Simulation summary

compound  case  functional  remark  result
m-ZrO2 (011) slab in vacuum (P21/c, 8 cation layers)  HF uptake: 3 per 38 Å² per face  r2SCAN+rVV10  not checked against measurements  average net cation charge from Bader analysis in cation layer 1 from the surface, mean of both surfaces 2.74 e; average net cation charge from Bader analysis in cation layer 2 from the surface, mean of both surfaces 2.68 e; average net cation charge from Bader analysis in cation layer 3 from the surface, mean of both surfaces 2.67 e; average net cation charge from Bader analysis in cation layer 4 from the surface, mean of both surfaces 2.67 e
free-standing Hf0.5Zr0.5O2 slab (parent phase: antipolar orthorhombic Pbca, orientation: (211), cation layers: 4)  indices defined for lattice constants 10.0, 5.2, 5.1 Å, hafnium and zirconium occupying alternate planes, nothing adsorbed  r2SCAN+rVV10  not checked against measurements  mean cation Bader charge QB in cation layer 1 from the higher-vacuum-level side 2.64 e; mean cation Bader charge QB in cation layer 2 from the higher-vacuum-level side 2.67 e; mean cation Bader charge QB in cation layer 3 from the higher-vacuum-level side 2.67 e; mean cation Bader charge QB in cation layer 4 from the higher-vacuum-level side 2.64 e
free-standing HfO2 slab (parent phase: antipolar orthorhombic Pbca, orientation: (100), cation layers: 6)  reference cell for hkl: 10.0 × 5.2 × 5.0 Å, adsorbate loading per face: 1 HF per 26 Å²  r2SCAN+rVV10  not checked against measurements  average net cation charge from Bader analysis in cation layer 1 from the surface, mean of both surfaces 2.64 e; average net cation charge from Bader analysis in cation layer 2 from the surface, mean of both surfaces 2.65 e; average net cation charge from Bader analysis in cation layer 3 from the surface, mean of both surfaces 2.66 e
3-cation-layer free-standing (0001) slab of hexagonal wurtzite GaN (P63mc)  (2×2) cell, OH⁻(ads) on the (+) face, H⁺(ads) on the (−) face, 3 of each per 35 Å²  r2SCAN+rVV10  not checked against measurements  average Bader charge on the cations of cation plane 1, counting from the surface with positive polarization charge 1.69 e; average Bader charge on the cations of cation plane 2, counting from the surface with positive polarization charge 1.62 e; average Bader charge on the cations of cation plane 3, counting from the surface with positive polarization charge 1.63 e